Computed values

| Compound | Space group | Functional | Remark | ΔE<sub>f</sub> [eV per atom] |
|---|---|---|---|---|
| ordered Ag<sub>2</sub>Si<sub>0.5</sub>Ge<sub>0.5</sub>Te<sub>3</sub> | Cm | vdW-DF2 | doubtful: it includes the strain energy of another functional's geometry | 0.0 |
| IrNi<sub>2</sub>CuAl<sub>4</sub> | Pmm2 | DFT-r2SCAN | - | -0.7 |
| Au<sub>3</sub>In<sub>5</sub>Sb | Imm2 | PET-MAD-S 1.6 (machine-learned potential) | - | -0.2 |
| Sr<sub>3</sub>RhIn<sub>3</sub>Sn<sub>2</sub> | P-62m | DFT-r2SCAN | - | -0.6 |
| AgCuGeSe<sub>3</sub> | Cc | DFT-HSE06 | doubtful: it includes the strain energy of another functional's geometry | -0.3 |
| Y<sub>6</sub>Ru<sub>8</sub>BiSb | P2/m | MS-B86bl | - | -0.2 |
| CaLaPd<sub>4</sub>Ge<sub>2</sub> | P-6m2 | DFT-PBEsol | - | -0.7 |
| MnRuCoSn | F-43m | DFT-r2SCAN | - | -0.1 |
| ordered Hf<sub>0.5</sub>Zr<sub>0.5</sub>Pt<sub>8</sub> | C2/m | MACE-MPA-0 (machine-learned potential) | - | -0.5 |
| Sr<sub>2</sub>MnTeO<sub>6</sub> | I4/m | DFT-PBEsol | not the ground state | -2.1 |
| In<sub>2</sub>S<sub>5</sub> | C2/m | PET-MAD-S 1.6+D3(BJ) (machine-learned potential) | - | -0.4 |
| Fe5As | Cmmm | BEEF-vdW | doubtful: it includes the strain energy of another functional's geometry | 0.0 |
| ordered Rb<sub>0.5</sub>K<sub>1.5</sub>NaAs | P3m1 | PET-OMat-S (machine-learned potential) | - | -0.4 |
| NiSnSb | Pmn21 | DFT-PBEsol | - | -0.2 |
| V<sub>4</sub>Fe<sub>5</sub>Ga | P4/mmm | DFT-PBEsol | - | -0.2 |
| PtTeSeS<sub>3</sub> | P-1 | DFT-r2SCAN | doubtful: it includes the strain energy of another functional's geometry | -0.1 |
| Sc6As2SeS | Pm | DFT-HSE06 | doubtful: it includes the strain energy of another functional's geometry | -1.4 |
| HfSe<sub>2</sub>I<sub>2</sub> | P-1 | r2SCAN+D3(BJ) | - | -1.1 |
| Sc<sub>5</sub>SiS<sub>5</sub> | C2/m | r2SCAN+D3(BJ) | - | -2.1 |
| Zr₃SOSe₃Te | #8 | rev-vdW-DF2 | - | -1.6 |
| ordered Sr<sub>0.75</sub>Ca<sub>0.25</sub>S | P4/mmm | MACE-MPA-0 (machine-learned potential) | - | -2.1 |
| ordered Sr<sub>0.8</sub>Ca<sub>0.2</sub>O | I4/m | DFT (LDA) | doubtful: it includes the strain energy of another functional's geometry | -3.1 |
| Ti<sub>4</sub>MoBi | C2/m | DFT (LDA) | doubtful: it includes the strain energy of another functional's geometry | -0.1 |
| SrCaMgP<sub>2</sub> | Cmc2<sub>1</sub> | PET-OMAD-S (machine-learned potential) | - | -1.1 |
| Ta<sub>3</sub>V<sub>3</sub>FeIr | R3 | AM05 | doubtful: it includes the strain energy of another functional's geometry | -0.3 |
| MgNi2Cu3 | R-3m | DFT (LDA) | doubtful: it includes the strain energy of another functional's geometry | 0.0 |
| BeZnSi<sub>2</sub>P<sub>4</sub> | Ama2 | PET-OMat-S (machine-learned potential) | - | -0.3 |
| NiAg<sub>2</sub>Cu<sub>2</sub>Al<sub>5</sub> | Cm | DFT-r2SCAN | - | -0.2 |
| BeZn<sub>2</sub>Hg<sub>2</sub>Te<sub>5</sub> | P1 | DFT-HSE06 | - | -0.4 |
| La<sub>3</sub>ZnIn<sub>2</sub> | P4/mmm | DFT-r2SCAN | - | -0.5 |
| Au<sub>2</sub>GaSn<sub>2</sub> | Cmc2<sub>1</sub> | r2SCAN+rVV10 | - | -0.1 |
| K<sub>3</sub>YCl<sub>6</sub> | R-3 | DFT-r2SCAN | - | -2.4 |